monoclinic MgCd5S5Se [Cm, #8]
functional: PET-OMat-S+D3(BJ) (machine-learned potential)
formation energy: -0.79 eV per atom